Crystal	Space group	System	Method	Result
BaMg$_2$Au$_2$	#139	neutral gold interstitial, 25-atom cell, from the pure elements	DFT-PBEsol	energy of formation 0.8 eV
PbCdS$_2$	#1	zinc dopant on a cadmium site (site 3 of 3), 1 in 6	DFT-HSE06	calculated largest E$_g$ near the Fermi energy 1.575 eV; calculated energy of the lowest unoccupied state relative to the highest occupied state 1.575 eV
dititanium carbide	#141	potassium dopant on a titanium site, 1 in 16	PET-OMat-S (machine-learned potential)	ΔE$_{sub}$ 5.8 eV
Mn$_3$PtS$_8$	#166	two-dimensional crystal, 1 layer	DFT-HSE06	net magnetic moment μ 0.8 Bohr magnetons per atom